NaNpCl4 in Imma by r2SCAN+rVV10 → density of states effective mass for electrons 30 mₑ, NC (300 K) 4.1e+21 per cm³, separation between the lowest conduction band and the next one of the same spin 0.00 eV, hole density-of-states effective mass 21 mₑ, valence-band effective DOS at room temperature 2.5e+21 per cm³, VB1–VB2 splitting in the spin channel of the VBM 0.00 eV
Ba2CaWN4 in Fddd by r²SCAN → density of states effective mass for electrons 2.0 mₑ, NC (300 K) 7.1e+19 per cm³, energy distance from the lowest conduction band to the next 0.00 eV, hole effective mass 1.6 mₑ, hole density-of-states effective mass 2.3 mₑ, valence-band effective DOS at room temperature 8.7e+19 per cm³
CsTbP4O12 in P2_1 by r²SCAN → density of states effective mass for electrons 0.55 mₑ, NC (300 K) 1e+19 per cm³, energy distance from the lowest conduction band to the next 0.92 eV, hole effective mass 13 mₑ, hole density-of-states effective mass 18 mₑ, valence-band effective DOS at room temperature 2e+21 per cm³
CaAg2SiTe4 in I-42m by r2SCAN+rVV10 → density of states effective mass for electrons 1.0 mₑ, NC (300 K) 2.6e+19 per cm³, energy distance from the lowest conduction band to the next 0.46 eV, hole effective mass 0.49 mₑ, hole density-of-states effective mass 0.75 mₑ, valence-band effective DOS at room temperature 1.6e+19 per cm³
K3La2NdTe6 in C2/m by r2SCAN+rVV10 → density of states effective mass for electrons 1.4 mₑ, NC (300 K) 4.1e+19 per cm³, energy distance from the lowest conduction band to the next 0.23 eV, hole effective mass 0.72 mₑ, hole density-of-states effective mass 1.3 mₑ, valence-band effective DOS at room temperature 3.6e+19 per cm³
EuInGe2O7 in C2 by r²SCAN → density of states effective mass for electrons 7.6 mₑ, NC (300 K) 5.3e+20 per cm³, separation between the lowest conduction band and the next one of the same spin 2.66 eV, energy distance to the bottom of the conduction band of opposite spin 2.62 eV, hole effective mass 6.9 mₑ, hole density-of-states effective mass 7.1 mₑ
Na2VCl5 in C2/m by r2SCAN+U+rVV10 → density of states effective mass for electrons 23 mₑ, NC (300 K) 2.7e+21 per cm³, separation between the lowest conduction band and the next one of the same spin 1.03 eV, hole density-of-states effective mass 18 mₑ, valence-band effective DOS at room temperature 2e+21 per cm³, VB1–VB2 splitting in the spin channel of the VBM 0.24 eV
Tl2U2HfSe6 in C2/m by r2SCAN+rVV10 → density of states effective mass for electrons 0.67 mₑ, NC (300 K) 1.4e+19 per cm³, separation between the lowest conduction band and the next one of the same spin 0.18 eV, energy distance to the bottom of the conduction band of opposite spin 0.30 eV, hole effective mass 1.4 mₑ, hole density-of-states effective mass 1.9 mₑ
GdCu2ScO2Se2 in P4mm by r²SCAN → density of states effective mass for electrons 1.9 mₑ, NC (300 K) 6.8e+19 per cm³, separation between the lowest conduction band and the next one of the same spin 0.24 eV, hole effective mass 0.81 mₑ, hole density-of-states effective mass 2.8 mₑ, valence-band effective DOS at room temperature 1.2e+20 per cm³
BaSb2Te4 in Cmcm by r2SCAN+rVV10 → density of states effective mass for electrons 0.31 mₑ, NC (300 K) 4.3e+18 per cm³, energy distance from the lowest conduction band to the next 0.00 eV, hole effective mass 0.40 mₑ, hole density-of-states effective mass 0.73 mₑ, valence-band effective DOS at room temperature 1.6e+19 per cm³
Ba3Si4As6 in P2_1/m by r2SCAN+rVV10 → density of states effective mass for electrons 0.89 mₑ, NC (300 K) 2.1e+19 per cm³, energy distance from the lowest conduction band to the next 0.07 eV, hole effective mass 0.62 mₑ, hole density-of-states effective mass 0.68 mₑ, valence-band effective DOS at room temperature 1.4e+19 per cm³
Fr2PtSe2 in Immm by r2SCAN+rVV10 → density of states effective mass for electrons 2.6 mₑ, NC (300 K) 1.1e+20 per cm³, energy distance from the lowest conduction band to the next 1.55 eV, hole effective mass 0.90 mₑ, hole density-of-states effective mass 0.88 mₑ, valence-band effective DOS at room temperature 2.1e+19 per cm³
HgGa2I2 in R-3m by r2SCAN+rVV10 → density of states effective mass for electrons 1.4 mₑ, NC (300 K) 4e+19 per cm³, energy distance from the lowest conduction band to the next 0.16 eV, hole effective mass 0.69 mₑ, hole density-of-states effective mass 0.76 mₑ, valence-band effective DOS at room temperature 1.7e+19 per cm³
Tm2MgSe4 in Fd-3m by r2SCAN+rVV10 → density of states effective mass for electrons 0.38 mₑ, NC (300 K) 6e+18 per cm³, energy distance from the lowest conduction band to the next 0.51 eV, hole effective mass 0.94 mₑ, hole density-of-states effective mass 2.2 mₑ, valence-band effective DOS at room temperature 8.2e+19 per cm³
Mn3OF6 in P1 by r2SCAN+U → density of states effective mass for electrons 6.9 mₑ, NC (300 K) 4.6e+20 per cm³, separation between the lowest conduction band and the next one of the same spin 0.08 eV, energy distance to the bottom of the conduction band of opposite spin 2.49 eV, hole effective mass 9.0 mₑ, hole density-of-states effective mass 4.4 mₑ
BaHfH6 in P2/c by r²SCAN → density of states effective mass for electrons 1.9 mₑ, NC (300 K) 6.5e+19 per cm³, energy distance from the lowest conduction band to the next 0.04 eV, hole effective mass 0.98 mₑ, hole density-of-states effective mass 1.6 mₑ, valence-band effective DOS at room temperature 5.3e+19 per cm³
CaSc2Te4 in Cmcm by r2SCAN+rVV10 → density of states effective mass for electrons 0.69 mₑ, NC (300 K) 1.4e+19 per cm³, energy distance from the lowest conduction band to the next 0.06 eV, hole effective mass 0.44 mₑ, hole density-of-states effective mass 0.46 mₑ, valence-band effective DOS at room temperature 7.9e+18 per cm³
Ca2LuRuO6 in P21/c by r²SCAN → density of states effective mass for electrons 2.4 mₑ, NC (300 K) 9.3e+19 per cm³, separation between the lowest conduction band and the next one of the same spin 0.21 eV, hole effective mass 4.6 mₑ, hole density-of-states effective mass 5.3 mₑ, valence-band effective DOS at room temperature 3.1e+20 per cm³
Ba5(BO3)3(CN) in C222_1 by r²SCAN → density of states effective mass for electrons 14 mₑ, NC (300 K) 1.4e+21 per cm³, energy distance from the lowest conduction band to the next 0.00 eV, hole effective mass 3.5 mₑ, hole density-of-states effective mass 3.5 mₑ, valence-band effective DOS at room temperature 1.7e+20 per cm³
InVF3 in Pm-3m by r2SCAN+U → density of states effective mass for electrons 1.0 mₑ, NC (300 K) 2.5e+19 per cm³, separation between the lowest conduction band and the next one of the same spin 1.21 eV, hole effective mass 30 mₑ, hole density-of-states effective mass 49 mₑ, valence-band effective DOS at room temperature 8.7e+21 per cm³
Na2PbVCl8 in P2/m by r2SCAN+U+rVV10 → density of states effective mass for electrons 1.6 mₑ, NC (300 K) 5.2e+19 per cm³, separation between the lowest conduction band and the next one of the same spin 0.97 eV, hole effective mass 0.83 mₑ, hole density-of-states effective mass 1.9 mₑ, valence-band effective DOS at room temperature 6.5e+19 per cm³
Cs2SO3 in P-3m1 by r²SCAN → density of states effective mass for electrons 4.1 mₑ, NC (300 K) 2.1e+20 per cm³, energy distance from the lowest conduction band to the next 0.00 eV, hole effective mass 3.4 mₑ, hole density-of-states effective mass 6.6 mₑ, valence-band effective DOS at room temperature 4.3e+20 per cm³
Fr4MnSb2Cl12 in R-3m by r2SCAN+U+rVV10 → density of states effective mass for electrons 1.3 mₑ, NC (300 K) 3.8e+19 per cm³, separation between the lowest conduction band and the next one of the same spin 0.18 eV, hole effective mass 1.5 mₑ, hole density-of-states effective mass 2.8 mₑ, valence-band effective DOS at room temperature 1.2e+20 per cm³
Ba2LaCr2TaO8 in P4/mmm by r2SCAN+U → density of states effective mass for electrons 1.1 mₑ, NC (300 K) 2.8e+19 per cm³, separation between the lowest conduction band and the next one of the same spin 1.69 eV, hole effective mass 1.9 mₑ, hole density-of-states effective mass 4.1 mₑ, valence-band effective DOS at room temperature 2.1e+20 per cm³
Nb3AtBr7 in P3m1 by r2SCAN+rVV10 → density of states effective mass for electrons 6.6 mₑ, NC (300 K) 4.2e+20 per cm³, separation between the lowest conduction band and the next one of the same spin 0.14 eV, hole effective mass 9.0 mₑ, hole density-of-states effective mass 8.9 mₑ, valence-band effective DOS at room temperature 6.7e+20 per cm³
RbTlPbO3 in P2_1/m by r²SCAN → density of states effective mass for electrons 0.61 mₑ, NC (300 K) 1.2e+19 per cm³, energy distance from the lowest conduction band to the next 1.05 eV, hole effective mass 2.5 mₑ, hole density-of-states effective mass 5.3 mₑ, valence-band effective DOS at room temperature 3.1e+20 per cm³
YBiWO6 in P-31c by r²SCAN → density of states effective mass for electrons 1.8 mₑ, NC (300 K) 6.1e+19 per cm³, energy distance from the lowest conduction band to the next 0.57 eV, hole effective mass 0.57 mₑ, hole density-of-states effective mass 0.56 mₑ, valence-band effective DOS at room temperature 1e+19 per cm³
Cs2SnAsH in P2_1/m by r2SCAN+rVV10 → density of states effective mass for electrons 0.60 mₑ, NC (300 K) 1.2e+19 per cm³, energy distance from the lowest conduction band to the next 0.32 eV, hole effective mass 0.78 mₑ, hole density-of-states effective mass 1.6 mₑ, valence-band effective DOS at room temperature 5.2e+19 per cm³
Cs2U3TaO12 in C2/m by r2SCAN+U → density of states effective mass for electrons 22 mₑ, NC (300 K) 2.6e+21 per cm³, separation between the lowest conduction band and the next one of the same spin 0.00 eV, hole density-of-states effective mass 23 mₑ, valence-band effective DOS at room temperature 2.7e+21 per cm³, VB1–VB2 splitting in the spin channel of the VBM 0.98 eV
ordered CsSr0.25Ca0.75Br3 in Im-3m by r2SCAN+rVV10 → density of states effective mass for electrons 0.35 mₑ, NC (300 K) 5.3e+18 per cm³, energy distance from the lowest conduction band to the next 0.20 eV, hole effective mass 2.1 mₑ, hole density-of-states effective mass 7.4 mₑ, valence-band effective DOS at room temperature 5e+20 per cm³
MnSnRuO6 in P4_2nm by r2SCAN+U → density of states effective mass for electrons 3.3 mₑ, NC (300 K) 1.5e+20 per cm³, separation between the lowest conduction band and the next one of the same spin 0.18 eV, energy distance to the bottom of the conduction band of opposite spin 1.13 eV, hole effective mass 1.4 mₑ, hole density-of-states effective mass 3.1 mₑ
C11H11F5O3S in P-1 by r2SCAN+rVV10 → density of states effective mass for electrons 12 mₑ, NC (300 K) 1.1e+21 per cm³, energy distance from the lowest conduction band to the next 0.01 eV, hole effective mass 6.8 mₑ, hole density-of-states effective mass 7.5 mₑ, valence-band effective DOS at room temperature 5.2e+20 per cm³